DFT results

CuAuF₄ [I4/mcm]; DFT-r2SCAN; avg. Bader vol. (Cu): 10.4 Å3; avg. Bader vol. (Au): 17.3 Å3; avg. Bader vol. (F): 11.5 Å3
CaLa₃Fe₄O₁₂ [Pm]; r2SCAN+U; avg. Bader vol. (Ca): 11.9 Å3; avg. Bader vol. (La): 17.2 Å3; avg. Bader vol. (Fe): 7.1 Å3; avg. Bader vol. (O): 12.1 Å3
MgVP₂O₇ [C2]; r2SCAN+U; avg. Bader vol. (Mg): 4.9 Å3; avg. Bader vol. (V): 11.0 Å3; avg. Bader vol. (P): 2.6 Å3; avg. Bader vol. (O): 14.2 Å3
Cs(O2)4 [C2/m]; DFT-r2SCAN; avg. Bader vol. (Cs): 36.0 Å3; avg. Bader vol. (O): 14.3 Å3
BaAgAmS₃ [C2/m]; r2SCAN+rVV10; avg. Bader vol. (Ag): 21.1 Å3; avg. Bader vol. (Ba): 25.9 Å3; avg. Bader vol. (Am): 20.0 Å3; avg. Bader vol. (S): 27.5 Å3
IrBrCl₃ [Cc]; r2SCAN+rVV10; avg. Bader vol. (Ir): 14.5 Å3; avg. Bader vol. (Br): 30.1 Å3; avg. Bader vol. (Cl): 24.7 Å3
NaLuZn₂F₈ [I422]; DFT-r2SCAN; avg. Bader vol. (Na): 7.7 Å3; avg. Bader vol. (Lu): 11.1 Å3; avg. Bader vol. (Zn): 9.5 Å3; avg. Bader vol. (F): 13.3 Å3
AgSb₂S₄ [C2/c]; DFT-r2SCAN; avg. Bader vol. (Ag): 22.8 Å3; avg. Bader vol. (Sb): 19.4 Å3; avg. Bader vol. (S): 27.3 Å3
BaAg2In3 [C2/m]; DFT-r2SCAN; avg. Bader vol. (Ba): 28.5 Å3; avg. Bader vol. (Ag): 25.5 Å3; avg. Bader vol. (In): 26.1 Å3
LaRuSn₂ [P2₁/m]; DFT-r2SCAN; avg. Bader vol. (La): 24.6 Å3; avg. Bader vol. (Ru): 22.3 Å3; avg. Bader vol. (Sn): 26.9 Å3
CaRh₂Sn₄ [Pnma]; DFT-r2SCAN; avg. Bader vol. (Ca): 13.7 Å3; avg. Bader vol. (Rh): 21.8 Å3; avg. Bader vol. (Sn): 22.6 Å3
InTe₂Se [P2₁/m]; r2SCAN+rVV10; avg. Bader vol. (In): 21.2 Å3; avg. Bader vol. (Te): 33.8 Å3; avg. Bader vol. (Se): 30.1 Å3